Simulation summary

Task: estimate the GGA-PBEsol result for C1 Ge7 (space group Amm2, orthorhombic).
Answer: DOS within ~0.2 eV of E<sub>F</sub> 0.137 states/eV per atom, Hill-averaged shear modulus G<sub>H</sub> 47.08 GPa, Young's modulus E in the Hill approximation 117.5 GPa, Poisson's ratio (Hill) 0.248, Vickers hardness predicted by an empirical model 7.109 GPa and longitudinal sound velocity v<sub>l</sub> (polycrystalline) 5.089 km/s

Q: What does GGA-PBEsol give for Al4Ga (space group I4/m) (on the lattice of Al4Si)?
A: The DOS within ~0.2 eV of E<sub>F</sub> is 0.373 states/eV per atom.

Task: estimate the WC result for Au1 Cu2 Zn3 (space group P4/mmm, tetragonal) (on the lattice of Pt2AuZn3).
Answer: DOS within ~0.2 eV of E<sub>F</sub> 0.263 states/eV per atom

Task: estimate the r²SCAN+SOC result for cobalt(II) telluride (CoTe) (space group P6<sub>3</sub>/mmc, hexagonal).
Answer: DOS within ~0.2 eV of E<sub>F</sub> 0.747 states/eV per atom

Task: estimate the r²SCAN+SOC result for Ag1 Au1 Ga4 In2 La2 (space group C2, monoclinic) (-1.6% biaxial strain in the (001) plane).
Answer: DOS within ~0.2 eV of E<sub>F</sub> 0.295 states/eV per atom

Q: What does OFR2 give for NaMoCl6 (space group R-3) (+1% uniaxial strain along [0001])?
A: The DOS within ~0.2 eV of E<sub>F</sub> is 0.644 states/eV per atom, the spin polarisation in the vicinity of the Fermi level is 99.99 %, the maximum local spin moment is 0.893 μ_B, the strain energy is -0.121 meV atom⁻¹ and the uniaxial stress (+ tensile, − compressive) is 0.264 GPa.

Q: What does GGA-PBEsol give for Cd1 In1 Li2 (space group F-43m, cubic) (on the lattice of Li2IrIn)?
A: The DOS within ~0.2 eV of E<sub>F</sub> is 0.212 states/eV per atom, the Fermi-surface average of v<sub>F</sub> is 12.08 10⁵ m/s, the free-carrier plasma energy averaged over all directions is 7.421 eV and the ρ<sub>0λ</sub> averaged over transport directions is 11.03 10⁻¹⁶ Ω m².

Q: What does DFT-LDA give for ZrSeTe (space group P-3m1)?
A: The DOS within ~0.2 eV of E<sub>F</sub> is 0.283 states/eV per atom.